Computed values

| Compound | Case | Functional | Remark | Electric quadrupole interaction constant C_Q(⁶⁷Zn) [MHz] |
|---|---|---|---|---|
| amorphous InGaZnO4 of low density (5.53 g/cm³) | Zn atom (bonded to 5 O and 1 H; to 5 O without the defect; 2.04 Å from the defect) at interstitial H (charge -1; as H on metal; nearest metals Zn at 1.6 Å, Zn at 2.0 Å, Zn at 2.6 Å, Ga at 3.1 Å and Ga at 3.2 Å) | HSE06 on r²SCAN geometries | such values missed their lab check; a learned potential made the glass; usually not the lowest form at this charge | 16.5 |